Computed values

Crystal, Case, Functional, Remark, Result
clean W(110), "reaction pyridine → C5H4N* + H* (by C-H scission), supercell area 1.13 nm², p_gas = 10 Pa", transition-state theory on optB88-vdW//r2SCAN+rVV10, r2SCAN+rVV10 missed its lab check on sticking probabilities; assumes that the H is carried off, "log10 of the net rate per site in s⁻¹, ignoring competing reactions (150 °C) 4.4; log10 of the net rate per site in s⁻¹, ignoring competing reactions (250 °C) 4.4; log10 of the net rate per site in s⁻¹, ignoring competing reactions (350 °C) 4.4; log10 of the net rate per site in s⁻¹, ignoring competing reactions (450 °C) 4.3"
OH-terminated amorphous SiO₂ (4.1 OH nm⁻²), "reaction Ru(chd)(CO)3 → Ru(chd)(CO)2* + CO (Ru(chd)(CO)3 = tricarbonyl(1,3-cyclohexadiene)ruthenium), supercell area 1.45 nm², p_gas = 10 Pa", transition-state theory on r2SCAN+rVV10, this method missed its lab check on sticking probabilities; a lower path may exist; one patch of a glass that a learned potential made; the slab has a lower form; with estimated vibrations, "log10 of the net rate per site in s⁻¹, ignoring competing reactions (150 °C) -11.5; log10 of the net rate per site in s⁻¹, ignoring competing reactions (250 °C) -9.3; log10 of the net rate per site in s⁻¹, ignoring competing reactions (350 °C) -7.9; log10 of the net rate per site in s⁻¹, ignoring competing reactions (450 °C) -6.8"
OH-terminated amorphous Al₂O₃ (7.2 OH nm⁻²), "reaction Si2H6 → SiH2(SiH3)* + H*, supercell area 1.11 nm², p_gas = 10 Pa", transition-state theory on r2SCAN+rVV10, "this method missed its lab check on sticking probabilities; a lower path may exist; a product has no bond to the surface, and might desorb; includes a surface proton's move; one patch of a glass that a learned potential made; the product can fall back, so it assumes a further step that takes 1 s; the saddle may be that of another motion; the slab has a lower form; with estimated vibrations", "log10 of the net rate per site in s⁻¹, ignoring competing reactions (150 °C) -10.2; log10 of the net rate per site in s⁻¹, ignoring competing reactions (250 °C) -10.8; log10 of the net rate per site in s⁻¹, ignoring competing reactions (350 °C) -11.2; log10 of the net rate per site in s⁻¹, ignoring competing reactions (450 °C) -11.5"
clean Ru(0001), "reaction HfI4 → HfI4* (between the inhibitors) at a full inhibitor layer of ethanol (bound by EtOH → C2H5O* + ½ H2; 5.7 per nm²), less one molecule per cell,, supercell area 1.57 nm², p_gas = 10 Pa", transition-state theory on r2SCAN+rVV10, "not checked against measurements; from a constrained structure, not a true saddle; the inhibitors move aside, over an unknown barrier; the top may be a constrained point on the way into the layer; with estimated vibrations", "log10 of the net rate per site in s⁻¹, ignoring competing reactions (150 °C) 2.5; log10 of the net rate per site in s⁻¹, ignoring competing reactions (250 °C) 1.7; log10 of the net rate per site in s⁻¹, ignoring competing reactions (350 °C) 1.1"